Compound	Space group	Functional	Result
SnGe9	Imm2	PET-OMat-S (machine-learned potential)	energy of formation 0.02 eV/atom
Co2MoAl	Fm-3m	PW91	density of states within about 0.2 eV of the Fermi level 0.841 states/eV per atom; mean Fermi velocity 2.438 10⁵ m/s; spin polarisation near the Fermi level 42.02 %; largest spin moment on one atom 1.173 μB